At the r2SCANh level, the indium aluminum phosphide InAl2P3 in Imm2 shows a theoretical VBM–CBM gap of 2.31 eV.
According to r2SCAN meta-GGA, the yttrium zinc sulfide Y4ZnS3 in I4/mmm has a theoretical VBM–CBM gap of 0.00 eV.
According to HSE06+D3, HgGaSbTe in R3m has a theoretical VBM–CBM gap of 0.43 eV.
According to HSE06 with spin-orbit coupling, the magnesium mercury telluride Mg3HgTe4 in P-43m has a theoretical VBM–CBM gap of 1.70 eV.